According to GGA-PBEsol, In3Ga4P7 (R3m, No. 160) has a lattice parameter along the a axis of 3.976 angstrom, a unit-cell parameter c of 68.50 angstrom, a density of 4.464 g/cc and a mean nearest-neighbour distance of 2.400 angstrom. According to LDA, Al6PAs5 (P3m1, No. 156) has a lattice parameter along the a axis of 3.968 angstrom, a unit-cell parameter c of 19.43 angstrom, a density of 3.556 g/cc and a mean nearest-neighbour distance of 2.420 angstrom.